First-principles data

We ran r2SCAN-D4//ωB97X-D3(BJ) on the gas-phase dissociative ionization e⁻ + Al(SiH3)3 → Al(SiH3)2⁺ + SiH3 + 2 e⁻ (remark: not checked against measurements) and found that its thermochemical threshold energy at 0 K is 9.18 eV.

We ran PBE0-D3(BJ)//ωB97X-D3(BJ) on the gas-phase ion-pair formation e⁻ + SnCl3(acac) → SnCl3⁻ + acac⁺ (rearranged) + e⁻ (acac: acetylacetonato) (remark: not checked against measurements) and found that its thermochemical threshold energy at 0 K is 7.34 eV.

We ran B2GP-PLYP-D3(BJ)//ωB97X-D3(BJ) on the gas-phase dissociative ionization e⁻ + GeMe3(dmae) → GeMe2(dmae) + CH3⁺ + 2 e⁻ (dmae: 2-dimethylaminoethoxo) (remark: not checked against measurements) and found that its thermochemical threshold energy at 0 K is 13.05 eV.

We ran ωB97M-V//ωB97X-D3(BJ) on the electron-induced loss of a singly charged fluorine cation from gas-phase FeF₂(CO)₂ leaving neutral FeF(CO)₂ and 2 free electrons (remark: not checked against measurements; a ground state's spin is unsure) and found that its thermochemical threshold energy at 0 K is 22.13 eV.

When CF₃⁻ formation via the gas-phase ion-pair process Ge(CF₃) + e → CF₃⁻ + Ge⁺ + e is calculated with ωB97M-V//ωB97X-D3(BJ) (remark: not checked against measurements), the thermochemical threshold energy at 0 K is 8.45 eV.

We ran r2SCAN-D4//ωB97X-D3(BJ) on the ionizing electron–Al(GeH₃)Cl₂ collision producing AlCl₂ + GeH₃⁺ + 2e in the gas phase (remark: not checked against measurements) and found that its thermochemical threshold energy at 0 K is 10.93 eV.

When the electron-induced loss of a singly charged iodine cation from gas-phase CFBrI leaving neutral CFBr and 2 free electrons is calculated with r2SCAN-D4//ωB97X-D3(BJ) (remark: not checked against measurements), the thermochemical threshold energy at 0 K is 11.93 eV.

When the polar dissociation of an isolated Ir(CO)₃(NO) molecule to Ir(CO)₂(NO)⁻ and CO⁺ by electron impact is calculated with B2GP-PLYP-D3(BJ)//ωB97X-D3(BJ) (remark: not checked against measurements; spin-contaminated), the thermochemical threshold energy at 0 K is 13.80 eV.

We ran ωB97M-V//ωB97X-D3(BJ) on the MnOCl⁻ + O dissociation channel of electron attachment to an isolated MnO₂Cl molecule (remark: not checked against measurements; unsure, as CCSD(T) disagrees; a ground state's spin is unsure) and found that its thermochemical threshold energy at 0 K is 0.51 eV.

We ran CCSD(T)//ωB97X-D3(BJ) on the gas-phase dissociative ionization e⁻ + SiMeF → SiMe + F⁺ + 2 e⁻ (remark: not checked against measurements) and found that its thermochemical threshold energy at 0 K is 23.64 eV.

When the electron-induced loss of a singly charged hydrogen cation from gas-phase MoHCl₂ leaving neutral MoCl₂ and 2 free electrons is calculated with B2GP-PLYP-D3(BJ)//ωB97X-D3(BJ) (remark: not checked against measurements), the thermochemical threshold energy at 0 K is 15.99 eV.

When the gas-phase dissociative electron attachment e⁻ + ReO(OH) → Re(OH) + O⁻ is calculated with ωB97M-V//ωB97X-D3(BJ) (remark: not checked against measurements), the thermochemical threshold energy at 0 K is 5.07 eV.

We ran CCSD(T)//ωB97X-D3(BJ) on the gas-phase ion-pair formation e⁻ + Mg(CF3)Cl → MgCl⁺ + CF3⁻ + e⁻ (remark: not checked against measurements) and found that its thermochemical threshold energy at 0 K is 8.77 eV.

When the gas-phase ion-pair formation e⁻ + SiN → Si⁻ + N⁺ + e⁻ (parent molecule: silicon mononitride) is calculated with ωB97M-V//ωB97X-D3(BJ) (remark: not checked against measurements; unsure, as CCSD(T) disagrees), the thermochemical threshold energy at 0 K is 17.83 eV.

When the gas-phase dissociative electron attachment e⁻ + Se(NH2)(NEtMe) → Se(NEtMe) + NH2⁻ is calculated with PBE0-D3(BJ)//ωB97X-D3(BJ) (remark: not checked against measurements), the thermochemical threshold energy at 0 K is 1.59 eV.

When the gas-phase ion-pair formation e⁻ + As(tBu)Cl2 → As(tBu)Cl⁺ + Cl⁻ + e⁻ is calculated with r2SCAN-D4//ωB97X-D3(BJ) (remark: not checked against measurements), the thermochemical threshold energy at 0 K is 7.60 eV.